Simulation summary

Q: What does r2SCAN+rVV10 give for triclinic C11H14CuN4O7 in P-1?
A: The field gradient Vzz (Cu) is -7.85 ×10²¹ V/m², the field gradient's asymmetry (Cu) is 0.62, the quadrupole coupling size (Cu) is 41.8 MHz and the highest NQR line (Cu) is 22.2 MHz.

Task: estimate the r2SCAN+U result for tetragonal lithium thallium nickel fluoride LiTlNiF6 in P42nm.
Answer: nearest neighbours (Ni–F) 2.01 Å, nearest neighbours (Li–F) 2.03 Å and nearest neighbours (Tl–F) 2.16 Å

Q: What does DFT (r2SCAN) give for orthorhombic intermetallic LaMg5 in Cmmm?
A: The volume is 25.9 Å³/atom.

Q: What does r2SCAN+U give for tetragonal lanthanum nickel oxide La2NiO4 in I4/mmm?
A: The mean electron mass is 0.59 m_e.

Task: estimate the DFT (r2SCAN) result for monoclinic magnesium iron cobalt carbide MgFeCo2C in C2/m.
Answer: elastic constant (C44) 73.5 GPa, elastic constant (C55) 77.2 GPa, elastic constant (C66) 115 GPa, elastic constant (C15) -3.1 GPa, elastic constant (C25) 17.8 GPa and elastic constant (C35) -9.6 GPa

Q: What does r2SCAN+rVV10 shifted to the HSE06 gap give for C9H6O4Zn in P21/c?
A: The onset of direct absorption at 1 per μm is 4.28 eV, the theoretical onset above band gap is 0.29 eV, the onset of direct absorption at 10 per μm is 4.34 eV, the direct absorption at 589 nm is 0.00 per μm and the efficiency of an ideal solar cell 0.5 μm thick by direct absorption is 0.0 %.

Task: estimate the r2SCAN shifted to the HSE06 gap result for triclinic potassium zinc tungsten oxide K4ZnW3O12 in P-1.
Answer: refractive index at 589 nm (at 50° from a) 1.75, refractive index at 589 nm (at 15° from c) 1.76 and refractive index at 589 nm (at 35° from b) 1.77

Task: estimate the r2SCAN with spin–orbit coupling result for trigonal actinium gallium aluminum hydride AcGaAlH in P3m1.
Answer: valence spin splitting 1 meV, valence spin splitting coefficient α 0.14 eV Å and conduction spin splitting 50 meV